Task: estimate the PBEsol result for Sr2SbBr [I4_1/amd] (remark: doubtful).
Answer: static dielectric constant 14.6

Task: estimate the PBEsol result for Be2CdSe3 [Cc].
Answer: static dielectric constant 9.4